Calculations on a vacant O site near the interface of orthorhombic-phase Hf$_{0.5}$Zr$_{0.5}$O$_2$(100) on amorphous Al$_2$O$_3$ (0.1 Å into the orthorhombic Hf0.5Zr0.5O2 from interface 2, total charge +1, reaction: H in the O vacancy → the vacancy + H on a nearby anion) with r2SCAN + transition-state theory with a kT/h prefactor (remark: one path at one site in one model; the products have a lower arrangement; not checked against measurements) yield a log10 k$_r$ (s⁻¹, ZPE-corrected, T = 125 °C) of 9.6 and a log10 k$_r$ (s⁻¹, ZPE-corrected, T = 400 °C) of 11.2.